- orthorhombic TaAl2 in Cmmm: DFT-r2SCAN volume per atom 15.9 Å3/atom